Simulation summary

At the DD-PBE0 level, In2Ga2TeSe2S (space group Cm) shows a theoretical E_gap of 1.31 eV.